Computed values

Calculations on a neutral Ti vacancy (next to 3 Cu, 6 Ga and 4 Ti) in Ti3CuGa3 (C2/m) (42-atom cell) with r²SCAN yield a mean radial displacement of the defect's first coordination shell (positive outward) of -0.010 Å and a maximum host-atom displacement Δr_max of 0.280 Å.
With GGA-PBEsol, we obtain for Gd2Pd4Si3Ge (Amm2) an atomic volume of 17.1 A^3/atom.
Calculations on the Nb-Ir-Rh compound NbIr2Rh (P4/mmm) with HISS yield a density of states within about 0.4 eV of the Fermi energy of 0.252 states/eV per atom, a Voigt–Reuss–Hill shear modulus of 229.6 GPa, an E_VRH of 565.6 GPa, an elastic tensor component C11 of 589.9 GPa, an elastic tensor component C12 of 221.3 GPa and an elastic tensor component C13 of 239.9 GPa.
With r²SCAN, we obtain for a neutral In vacancy (site 2 of 2) in Au12In3Bi (Amm2) (32-atom cell) a mean radial displacement of the defect's first coordination shell (positive outward) of -0.092 Å and a maximum host-atom displacement Δr_max of 0.361 Å.
Calculations on CsKLi2TiSe4 (P2) with GGA-PBEsol yield an atomic volume of 28.2 A^3/atom.
Calculations on NaCuZnSnS4 (I-4) with TASK yield a hole effective mass mh* harmonically averaged over directions of 0.852 m₀.
With HSEsol, we obtain for alpha-AgGaO2 (R-3m) a computed largest Eg near the Fermi energy of 2.081 eV and a computed ε(lowest unoccupied) − ε(highest occupied) of 2.081 eV. Measurements on AgGaO2 (R-3m) find a band gap of 2.38 eV (α, delafossite).
With r²SCAN, we obtain for a neutral Ca-on-Ru antisite in CaRu2BGe2 (P4/mmm) (24-atom cell) a density of states within about 0.4 eV of the Fermi energy of 0.294 states/eV per atom.